{"formula": "SnHf3O8", "sg": "Amm2", "xc": "GGA-PBE", "conduction-band effective mass [m0]": 0.54}
{"formula": "rutile TiO2", "sg": "P42/mnm", "case": "-1.6% uniaxial strain along [001]", "xc": "PBE+D3(BJ)-ATM", "remark": "doubtful", "conduction-band effective mass [m0]": 0.83, "observed": "unstrained TiO2 (anatase, I41/amd): electron mass 1 m_e (smallest effective mass, slightly oxygen-deficient)"}
{"formula": "PbTiBa2O6", "sg": "Amm2", "xc": "GGA-PBE", "conduction-band effective mass [m0]": 0.51}
{"formula": "GeSiO4", "sg": "Cc", "case": "ε_biax = -1% in the (100) plane", "xc": "revTPSS", "conduction-band effective mass [m0]": 0.55}
{"formula": "BiLaBaH8", "sg": "C2", "xc": "PBEsol+D3(BJ)", "conduction-band effective mass [m0]": 0.58}
{"formula": "SnSiN2O", "sg": "Cc", "xc": "GGA-PBEsol", "conduction-band effective mass [m0]": 0.41}
{"formula": "CrF2", "sg": "P2_1/c", "case": "ε_[100] = +1.5%, uniaxial", "xc": "GGA-PBE", "conduction-band effective mass [m0]": 2.58}
{"formula": "Cd3Mg2O5", "sg": "Imm2", "xc": "r²SCAN", "conduction-band effective mass [m0]": 0.23}